We ran r²SCAN+U on CeBaI2Br2 in C2/c, no. 15 and found that its quadrupole coupling size (I) is 150 MHz, its highest NQR line (I) is 44.3 MHz, its field gradient Vzz (Br) is -8.69 ×10²¹ V/m², its field gradient's asymmetry (Br) is 0.40, its quadrupole coupling size (Br) is 64.8 MHz and its highest NQR line (Br) is 33.3 MHz.
We ran r²SCAN on ZnNa2KF5 in Immm, no. 71 and found that its quadrupole coupling size (Na) is 2.23 MHz, its highest NQR line (Na) is 1.23 MHz, its field gradient Vzz (Zn) is -1.00 ×10²¹ V/m², its field gradient's asymmetry (Zn) is 0.72, its quadrupole coupling size (Zn) is 2.94 MHz and its highest NQR line (Zn) is 0.814 MHz.
We ran r²SCAN on LaNi2B in P6222 and found that its quadrupole coupling size (Ni) is 22.4 MHz, its highest NQR line (Ni) is 11.8 MHz, its field gradient Vzz (B) is -0.93 ×10²¹ V/m², its field gradient's asymmetry (B) is 0.31, its quadrupole coupling size (B) is 0.911 MHz and its highest NQR line (B) is 0.463 MHz.
We ran r²SCAN on MnMoB3 in Cmcm, no. 63 and found that its quadrupole coupling size (Mn) is 20.1 MHz and its highest NQR line (Mn) is 5.92 MHz.
We ran r²SCAN+rVV10 on VBaRbSe4 in P21/m, no. 11 and found that its quadrupole coupling size (Ba) is 33.6 MHz, its highest NQR line (Ba) is 19.4 MHz, its field gradient Vzz (V) is -1.62 ×10²¹ V/m², its field gradient's asymmetry (V) is 0.28, its quadrupole coupling size (V) is 2.04 MHz and its highest NQR line (V) is 0.434 MHz.
When Sr2InHfO6 in P21/c is calculated with r²SCAN, the quadrupole coupling size (In) is 22.8 MHz, the highest NQR line (In) is 3.69 MHz, the field gradient Vzz (Hf) is 2.48 ×10²¹ V/m², the field gradient's asymmetry (Hf) is 0.09, the quadrupole coupling size (Hf) is 202 MHz and the highest NQR line (Hf) is 43.3 MHz.
We ran r²SCAN on Ag4SrSb2 in R-3m, no. 166 and found that its quadrupole coupling size (Sb) is 25.9 MHz and its highest NQR line (Sb) is 7.78 MHz.
When PaRb2CsO4 in C2/m, no. 12 is calculated with r²SCAN, the quadrupole coupling size (Rb) is 23.3 MHz, the highest NQR line (Rb) is 12.5 MHz, the field gradient Vzz (Pa) is 58.6 ×10²¹ V/m² and the field gradient's asymmetry (Pa) is 0.36.
We ran r²SCAN on Pt5PdV2 in Pbam, no. 55 and found that its quadrupole coupling size (Pd) is 48.6 MHz and its highest NQR line (Pd) is 14.5 MHz.
When BiLa4Sb2N2 in C2/m, no. 12 is calculated with r²SCAN+rVV10, the quadrupole coupling size (Sb) is 251 MHz, the highest NQR line (Sb) is 71.9 MHz, the field gradient Vzz (N) is -1.30 ×10²¹ V/m², the field gradient's asymmetry (N) is 0.40, the quadrupole coupling size (N) is 0.641 MHz and the highest NQR line (N) is 0.545 MHz.
When Co2Hf2Sc in P4/mbm, no. 127 is calculated with r²SCAN, the quadrupole coupling size (Hf) is 1291 MHz, the highest NQR line (Hf) is 269 MHz, the field gradient Vzz (Co) is 5.05 ×10²¹ V/m², the field gradient's asymmetry (Co) is 0.11, the quadrupole coupling size (Co) is 51.3 MHz and the highest NQR line (Co) is 11.0 MHz.
We ran r²SCAN+U on BaCrAs2O8 in C2/m, no. 12 and found that its quadrupole coupling size (Cr) is 25.0 MHz, its highest NQR line (Cr) is 14.3 MHz, its field gradient Vzz (As) is -6.15 ×10²¹ V/m², its field gradient's asymmetry (As) is 0.56, its quadrupole coupling size (As) is 46.2 MHz and its highest NQR line (As) is 24.3 MHz.
We ran r²SCAN on Cs2MgZn3F12 in R-3m and found that its quadrupole coupling size (Mg) is 1.64 MHz, its highest NQR line (Mg) is 0.493 MHz, its field gradient Vzz (Zn) is -0.67 ×10²¹ V/m², its field gradient's asymmetry (Zn) is 0.28, its quadrupole coupling size (Zn) is 1.97 MHz and its highest NQR line (Zn) is 0.583 MHz.
When NpLiSbS4 in Imma, no. 74 is calculated with r²SCAN+rVV10, the quadrupole coupling size (Sb) is 49.5 MHz and the highest NQR line (Sb) is 13.2 MHz.
When TaZr2La3N6 in C2/m, no. 12 is calculated with r²SCAN, the quadrupole coupling size (Ta) is 325 MHz and the highest NQR line (Ta) is 68.7 MHz.
We ran r²SCAN on In2ZnLa3 in P4/mmm, no. 123 and found that its quadrupole coupling size (In) is 118 MHz and its highest NQR line (In) is 19.6 MHz.
We ran r²SCAN+rVV10 on MgSr2BaO in P4/mmm, no. 123 and found that its quadrupole coupling size (Sr) is 76.7 MHz, its highest NQR line (Sr) is 12.8 MHz, its field gradient Vzz (Mg) is -1.64 ×10²¹ V/m², its field gradient's asymmetry (Mg) is 0.00, its quadrupole coupling size (Mg) is 7.91 MHz and its highest NQR line (Mg) is 2.37 MHz.
We ran r²SCAN+rVV10 on Y2TeS2 in P-3m1 and found that its quadrupole coupling size (S) is 1.72 MHz and its highest NQR line (S) is 0.858 MHz.
When Rh2RuTi in P4/mmm, no. 123 is calculated with r²SCAN, the quadrupole coupling size (Ru) is 4.78 MHz, the highest NQR line (Ru) is 1.44 MHz, the field gradient Vzz (Rh) is -3.47 ×10²¹ V/m² and the field gradient's asymmetry (Rh) is 0.93.
We ran r²SCAN on Co3Sc2Si in P63/mmc, no. 194 and found that its quadrupole coupling size (Co) is 22.1 MHz, its highest NQR line (Co) is 4.67 MHz, its field gradient Vzz (Si) is -0.44 ×10²¹ V/m² and its field gradient's asymmetry (Si) is 0.00.
When C14H14Cl2CuN2O in P21, no. 4 is calculated with r²SCAN+rVV10, the quadrupole coupling size (O) is 8.29 MHz and the highest NQR line (O) is 2.37 MHz.
When Pt2LaCaSi2 in P-3m1, no. 164 is calculated with r²SCAN, the quadrupole coupling size (La) is 49.3 MHz, the highest NQR line (La) is 10.6 MHz, the field gradient Vzz (Si) is 2.46 ×10²¹ V/m² and the field gradient's asymmetry (Si) is 0.00.
When Cu4Mg2Sr in I4/mcm, no. 140 is calculated with r²SCAN, the quadrupole coupling size (Mg) is 6.79 MHz, the highest NQR line (Mg) is 1.92 MHz, the field gradient Vzz (Cu) is -3.44 ×10²¹ V/m², the field gradient's asymmetry (Cu) is 0.21, the quadrupole coupling size (Cu) is 18.3 MHz and the highest NQR line (Cu) is 9.22 MHz.
When GdNi2SiH in Cmcm is calculated with r²SCAN, the quadrupole coupling size (H) is 0.034 MHz and the highest NQR line (H) is 0.026 MHz.